Computed values

Al4CoNi (P3m1) by PET-OMat-S (machine-learned potential) => elastic tensor component C44 56.85 GPa, Poisson's ratio νH in the Hill approximation 0.302, polycrystalline P-wave velocity 6.345 km/s, isotropic aggregate VS 3.380 km/s, Debye temperature derived from elastic moduli 469.4 K